Simulation summary

Crystal & Space group & Method & Remark & Result \\
\hline
SrGa2Se2S2 & Cccm & HSE06 & - & calculated least direct gap 3.31 eV; calculated band gap with spin-orbit coupling 3.21 eV \\
Na$_3$Nd$_2$HoSe$_6$ (sodium neodymium holmium selenide) & C2/m, #12 & HSE06 & 4f levels left out & calculated least direct gap 2.96 eV \\
Ca2(OH)2BrCl & P3m1 & HSE06 & - & calculated least direct gap 5.80 eV; calculated band gap with spin-orbit coupling 5.62 eV; calculated least direct gap with spin-orbit coupling 5.62 eV \\
CoTaTe$_2$ (cobalt tantalum telluride) & P3m1, #156 & HSE06 & - & calculated least direct gap 1.13 eV; calculated band gap with spin-orbit coupling 0.71 eV; calculated least direct gap with spin-orbit coupling 1.06 eV \\
CaCu$_2$O$_4$ (calcium copper oxide) & Pbcm, #57 & GW (G0W0@r2SCAN) & - & calculated least direct gap 1.99 eV; quasiparticle weight at valence top 0.65; quasiparticle weight at conduction bottom 0.66; calculated band gap with spin-orbit coupling 1.93 eV; calculated least direct gap with spin-orbit coupling 1.99 eV \\
strontium carbonate & P2$_1$/m, #11 & HSE06 & - & calculated least direct gap 6.68 eV; calculated band gap with spin-orbit coupling 6.52 eV \\
BaCuGaF$_6$ (barium copper gallium fluoride) & C2, #5 & r²SCAN & - & calculated least direct gap 1.96 eV \\
Cs$_2$AgSrF$_6$ (cesium silver strontium fluoride) & I4/mmm, #139 & HSE06 & - & calculated least direct gap 2.63 eV \\
SrInBr2Cl & P2_1/m & HSE06 & - & calculated least direct gap 3.67 eV; calculated band gap with spin-orbit coupling 3.50 eV \\
Rb$_4$Ca$_3$F$_{10}$ (rubidium calcium fluoride) & I4/mmm, #139 & HSE06 & - & calculated least direct gap 8.33 eV; calculated band gap with spin-orbit coupling 8.26 eV \\
LaCeF6 & Amm2 & r2SCAN+U & - & calculated least direct gap 2.02 eV \\
MgNbIrZn & F-43m & r²SCAN & - & calculated least direct gap 1.31 eV; calculated band gap with spin-orbit coupling 0.90 eV \\
C12H9Br2IN2Zn & P-1 & HSE06 & - & calculated least direct gap 2.63 eV; calculated band gap with spin-orbit coupling 2.56 eV; calculated least direct gap with spin-orbit coupling 2.56 eV \\
C3H3F3LiNO3S & P2_1/c & HSE06 & - & calculated least direct gap 8.16 eV; calculated band gap with spin-orbit coupling 8.14 eV \\
C$_8$H$_7$CuF$_3$N$_4$O$_4$S & Cc, #9 & HSE06 & - & calculated least direct gap 4.45 eV \\
BaGeS3 & C2/m & HSE06 & - & calculated least direct gap 3.22 eV; calculated band gap with spin-orbit coupling 3.20 eV \\